First-principles data

a-InGaO (In:Ga = 3:1), O atom (bonded to 2 In and 1 Ga; 3.21 Å from the defect) at interstitial H (charge -1; as a hydroxyl; nearest metals Ga at 2.7 Å, Ga at 2.7 Å, In at 2.8 Å, In at 2.8 Å and Ga at 3.2 Å) | LAK on r²SCAN geometries (remark: such values missed their lab check; a learned potential made the glass; metals trap two of the electrons, and in HSE06 such forms are almost never as stable as charge +1; includes a lasting rearrangement of the glass) | quadrupole coupling C_Q of ¹⁷O: 4.63 MHz
gas-phase reaction CH3CH2N(CH3)CH3 → HN(CH3)2 + C2H4 | optB88-vdW//PBE0-D3(BJ) (remark: not checked against measurements) | reaction enthalpy at 298 K: 85.5 kJ/mol
wurtzite AlN (space group P63mc), B on Al's site next to Y on Al's site, charge 0, Cs symmetry, local vibrational mode: the highest of 3, mainly a stretch of N-B | r2SCAN | harmonic wavenumber: 1061 cm-1 | harmonic wavenumber (¹⁰B in place of ¹¹B at the defect's B): 1093 cm-1 | harmonic wavenumber (¹⁵N in place of ¹⁴N at an N 1.47 Å from the defect's B): 1051 cm-1
Bi solute in the Σ19 (331)/[1-10] symmetrical tilt grain boundary of fcc Cu, one solute per 1.11 nm² of boundary area | PBEsol (remark: the same calculation in r2SCAN missed its lab check) | segregation energy from a substitutional site in bulk Cu (negative if bound) (most stable site): -0.95 eV
hexagonal wurtzite Zn0.67Mg0.33O with 4.17% anion-site S doping, zero stress, single Zn32Mg16O46S2 SQS, homogeneous polarization switching via the nonpolar h-BN-like phase | r²SCAN+rVV10 (remark: not checked against measurements) | switching barrier: 69.1 meV per formula unit | energy of the reversed state relative to the start, with the dopants left in place: 8.2 meV per formula unit | spontaneous polarization (half the charge switched along c): 80.6 μC/cm²
antipolar orthorhombic Pbca Hf0.5Zr0.5O2 with cation fractions of 6.25% germanium and 6.25% cerium, fully relaxed Hf14Zr14Ge2Ce2O64 supercell, one special quasi-random structure | PBEsol (remark: not checked against measurements) | shortest edge of the pseudocubic cell: 5.025 Å | middle edge of the pseudocubic cell: 5.070 Å | longest edge of the pseudocubic cell: 5.226 Å
a-GaZnO (Ga:Zn = 1:2), Zn atom (bonded to 4 O; 3.36 Å from the defect) at an O vacancy holding one H (charge +1; as H on metal; the missing O was bonded to 1 Ga and 2 Zn; nearest metals Ga at 1.8 Å, Zn at 1.9 Å, Zn at 2.6 Å, Zn at 3.4 Å and Ga at 3.4 Å) | r2SCAN (remark: such values missed their lab check; a learned potential made the glass) | quadrupole coupling C_Q of ⁶⁷Zn: 25.7 MHz | field-gradient asymmetry η: 0.36
an In vacancy near the interface of HfO2 on In-terminated InAs(001), 1.0 Å into the InAs from interface 2, the lower cation-terminated (001) face of InAs against HfO2, at a site bonded to 2 As + 2 O | HSE06 (remark: one site in one model) | net spin moment (charge state -2): 1 μB | shortest distance across the vacancy, O-As (charge state -2): 2.83 Å | largest Hirshfeld spin of one atom, on As (charge state -2): 0.66 μB
clean Rh(111), I atom (bonded to H, and to 3 Rh of the surface) of intact adsorbed HI, coverage 1.01 × 10¹⁴ cm⁻² | PBEsol ΔSCF on r²SCAN+rVV10 geometries (remark: its lab check passed, but had no case like this; at best metastable, as a reacted form is lower) | core-level I 3d5/2 binding energy (from the Fermi level, calibrated to one measured line): 620.75 eV
a shorted capacitor of tetragonal (P4mm) PbZr0.5Ti0.5O3 (001) between TiN(001) electrodes, 17 cation planes thick, ending in PbO, ordered alloy, rock-salt TiN strained to fit the film, abrupt single-domain model | HSE06 band edges on the r²SCAN+rVV10 line-up (remark: this method missed its lab check; the electrode is strained by up to 5.5%; sensitive to spin; a band edge is near the Fermi level in r2SCAN+rVV10, so carriers may spill into the film; electrons in the film probably pin an interface's barrier) | electron barrier (interface that the polarization points away from): 0.31 eV | electron barrier (interface that the polarization points toward): 0.92 eV | hole barrier (interface that the polarization points away from): 3.22 eV | hole barrier (interface that the polarization points toward): 2.61 eV
amorphous SiO2 surface with 4.1 OH groups per nm², band of the Si-Cl stretch of Cl bonded to Si (one mode per cell) at the reacting site after the step O-H* + SiMe3Cl → O-SiMe2Cl* + CH4, slab model with a cell area of 1.5 nm² | r²SCAN+rVV10 (remark: not checked against measurements; one small patch, and a learned potential made the glass; the product may have lower forms; less sure, as it couples to atoms that were held) | infrared intensity (per cell, field normal to the surface): 2.7 km/mol
Si-for-Ge substitution in suspended single-layer GeSe with puckered (phosphorene-like) structure | rev-vdW-DF2 (remark: an unsure charge correction; such values missed their lab check) | transition level above valence band (0/-2): 1.53 eV | transition level below conduction band (0/-2): -0.34 eV | transition level relative to the vacuum level (0/-2): -3.18 eV
amorphous indium gallium zinc oxide with an atomic ratio of In:Ga:Zn = 3:2:1, In atom (bonded to 5 O; 3.32 Å from the defect) at an O vacancy with one H 2.9 Å away (charge -1; as H on metal; the missing O was bonded to 1 In, 1 Ga and 2 Zn; the metals nearest to the vacant site are Ga at 1.7 Å, In at 1.9 Å, Zn at 2.2 Å, Zn at 2.3 Å and In at 3.6 Å) | r2SCAN (remark: such values missed their lab check, which had only other elements; a learned potential made the glass; it may ionize in a larger cell; metals trap two of the electrons, and in HSE06 such forms are almost never as stable as charge +1) | quadrupole coupling C_Q of ¹¹⁵In: -158 MHz | field-gradient asymmetry η: 0.58
single Cr adatom at an A step (with a square microfacet) of Al(111) | PBEsol (remark: the same calculation in r2SCAN+rVV10 missed its lab check on barriers) | hopping barrier on the upper terrace: 0.038 eV | hopping barrier along the step's foot: 0.413 eV | barrier for descending the step by a hop, from its upper edge: 0.519 eV | Ehrlich-Schwoebel barrier by a hop (descent saddle less terrace saddle): 0.374 eV | barrier for descending the step by exchange, from its upper edge: 0.051 eV | Ehrlich-Schwoebel barrier by exchange (descent saddle less terrace saddle): -0.093 eV
gas-phase formation of PtH2(CO)2 and HCl from PtHCl(CO)2 and H2 by protonolysis | transition-state theory with Eckart tunneling on PW6B95-D3(BJ)//ωB97X-D3(BJ) (remark: the same calculation in ωB97M-V missed its lab check on rates) | log10 of the rate constant in cm³ molecule⁻¹ s⁻¹ (100 °C, high-pressure limit): -30.1 | log10 of the rate constant in cm³ molecule⁻¹ s⁻¹ (200 °C, high-pressure limit): -26.3 | log10 of the rate constant in cm³ molecule⁻¹ s⁻¹ (300 °C, high-pressure limit): -23.8 | log10 of the rate constant in cm³ molecule⁻¹ s⁻¹ (400 °C, high-pressure limit): -22.0
oxidation of a model Si(100) site by ClO⁻ in water (Si-Si bond of Si(OH)2-Si, edge of a Si10 cage with H caps), alternative path (not the lowest found) via multi-step oxidation, 3 extra explicit waters, 1 M etchant | r²SCAN-D4/SMD//B3LYP-D4 (remark: this method missed its lab check; only the oxidant's O transfer was searched, and its Cl transfer may be much faster) | Gibbs energy barrier at 25 °C (largest rise from the reactants or any minimum reached first): 46.1 kJ/mol